{"compound": "a single Cu adatom on one layer of pseudomorphic W on Ta(110)", "method": "r2SCAN+rVV10", "remark": "not checked against measurements; the added element's arrangement is assumed", "ΔE_hop, easy direction [eV]": 0.350}